Computed values

* NaCu₃S₂ (C2/m): r2SCAN+rVV10 D_calc 4.82 g/cc, energy relative to the most stable decomposition products 35 meV per atom, crystal binding energy relative to isolated atoms 3.78 eV/atom
* LiMn₂ScO₆ (R3): r2SCAN+U D_calc 4.30 g/cc, energy relative to the most stable decomposition products 16 meV per atom
* RbVF3 (Pm-3m): r2SCAN+U D_calc 4.37 g/cc
* Li₂CaSn (P6₃/mmc): PBE D_calc 2.77 g/cc, energy relative to the most stable decomposition products 139 meV per atom, crystal binding energy relative to isolated atoms 2.45 eV/atom, electronic DOS g(EF) 0.03 per eV per atom
* LaTaO4 (C2/c): r2SCAN D_calc 7.69 g/cc, energy relative to the most stable decomposition products -52 meV per atom, crystal binding energy relative to isolated atoms 7.39 eV/atom
* Cs₄Cu₂Fe₄O₉ (C2): r2SCAN D_calc 4.71 g/cc, energy relative to the most stable decomposition products 38 meV per atom, crystal binding energy relative to isolated atoms 4.41 eV/atom
* Eu₂IrPd (Fm3̄m): r2SCAN D_calc 11.38 g/cc, energy relative to the most stable decomposition products 128 meV per atom, crystal binding energy relative to isolated atoms 4.38 eV/atom, electronic DOS g(EF) 1.87 per eV per atom
* ZrTe₂I₂ (Cm): r2SCAN+D4 D_calc 4.99 g/cc
* RuIr₂S₄ (C2/m): r2SCAN D_calc 8.96 g/cc, crystal binding energy relative to isolated atoms 4.96 eV/atom, electronic DOS g(EF) 0.327 per eV per atom
* TlVF₆ (P4₂/mcm): r2SCAN D_calc 4.56 g/cc, energy relative to the most stable decomposition products 19 meV per atom, crystal binding energy relative to isolated atoms 4.27 eV/atom
* Nb3PdB6 (Pmmn): r2SCAN D_calc 7.57 g/cc, crystal binding energy relative to isolated atoms 6.69 eV/atom, electronic DOS g(EF) 0.326 per eV per atom
* Bi₂AlS₂Br₅ (P1̄): r2SCAN+D4 D_calc 4.64 g/cc
* 2H-TaS2 (P63/mmc): r2SCAN+rVV10 D_calc 6.96 g/cc, electronic DOS g(EF) 0.564 per eV per atom [measured: density = 6.86 g/cm³ (hexagonal)]
* Ti₂MoSi₆ (C222): r2SCAN D_calc 4.85 g/cc, energy relative to the most stable decomposition products 12 meV per atom, crystal binding energy relative to isolated atoms 5.29 eV/atom, electronic DOS g(EF) 0.26 per eV per atom
* Fe₂O₂(SO₄) (R3m): r2SCAN+U D_calc 3.56 g/cc
* CaCuMn₂O₆ (Cmmm): r2SCAN+U D_calc 4.99 g/cc, energy relative to the most stable decomposition products 40 meV per atom
* Lu2CI2 (P-3m1): r2SCAN+rVV10 D_calc 8.11 g/cc, energy relative to the most stable decomposition products -57 meV per atom, crystal binding energy relative to isolated atoms 5.13 eV/atom
* Ba₂YGaO₅ (Imma): r2SCAN D_calc 5.72 g/cc, crystal binding energy relative to isolated atoms 5.81 eV/atom
* K₂Ba(O₂)₂ (Ibam): r2SCAN D_calc 3.65 g/cc, energy relative to the most stable decomposition products 43 meV per atom, crystal binding energy relative to isolated atoms 3.68 eV/atom
* brucite-type Fe(OH)₂: r2SCAN+rVV10 D_calc 3.69 g/cc, energy relative to the most stable decomposition products 84 meV per atom, crystal binding energy relative to isolated atoms 4.20 eV/atom [measured: density = 3.4 g/cm³ (hexagonal, 298 K), cohesive energy = 1918.9 kJ/mol (298.15 K, atomisation enthalpy at 298 K)]
* UFe₂B₆ (Immm): r2SCAN D_calc 8.65 g/cc, energy relative to the most stable decomposition products -17 meV per atom, crystal binding energy relative to isolated atoms 6.22 eV/atom, electronic DOS g(EF) 0.53 per eV per atom
* antifluorite Na₂S (Fm3̄m): r2SCAN D_calc 1.88 g/cc, crystal binding energy relative to isolated atoms 2.98 eV/atom [measured: density = 1.856 g/cm³ (293 K), cohesive energy = 208 kcal/mol, or 3.01 eV per atom (298 K)]
* PdPb5Bi4 (I4/m): PBE D_calc 10.41 g/cc, energy relative to the most stable decomposition products 28 meV per atom, crystal binding energy relative to isolated atoms 2.90 eV/atom, electronic DOS g(EF) 0.65 per eV per atom
* Sr2AuAs (Fm-3m): r2SCAN D_calc 6.74 g/cc, energy relative to the most stable decomposition products 41 meV per atom, crystal binding energy relative to isolated atoms 3.58 eV/atom
* As₂SeS₂ (C2/c): rev-vdW-DF2 D_calc 3.98 g/cc, energy relative to the most stable decomposition products 77 meV per atom
* LiFeCoGe (I4̄m2): r2SCAN D_calc 6.79 g/cc, energy relative to the most stable decomposition products 217 meV per atom, crystal binding energy relative to isolated atoms 3.76 eV/atom, electronic DOS g(EF) 0.51 per eV per atom
* NaPt (P6₃/mmc): r2SCAN D_calc 9.49 g/cc, crystal binding energy relative to isolated atoms 3.71 eV/atom, electronic DOS g(EF) 0.248 per eV per atom
* CaLu2UN4 (I4/mmm): r2SCAN D_calc 10.24 g/cc, crystal binding energy relative to isolated atoms 6.19 eV/atom, electronic DOS g(EF) 0.37 per eV per atom
* SbAs₃O₂S₃ (P2₁/m): r2SCAN+D4 D_calc 3.79 g/cc
* wurtzite-stannite Li₂CdGeS₄: PBE D_calc 3.11 g/cc, energy relative to the most stable decomposition products -25 meV per atom, crystal binding energy relative to isolated atoms 3.36 eV/atom
* BOF (Pca2₁): r2SCAN+D4 D_calc 2.75 g/cc, energy relative to the most stable decomposition products -15 meV per atom
* Sr3BiI3 (Pm-3m): r2SCAN D_calc 4.65 g/cc, crystal binding energy relative to isolated atoms 3.34 eV/atom